Computed values

Al5Rh2Zr (#139) / r2SCAN / interband imaginary permittivity ε″ at 3 eV 15 / interband imaginary permittivity ε″ at 5 eV 11
ZnRhSc4 (#216) / r2SCAN / interband imaginary permittivity ε″ at 0.5 eV 78 / interband imaginary permittivity ε″ at 0.75 eV 46 / interband imaginary permittivity ε″ at 1 eV 37 / interband imaginary permittivity ε″ at 1.25 eV 27 / interband imaginary permittivity ε″ at 1.5 eV 24 / interband imaginary permittivity ε″ at 2 eV 26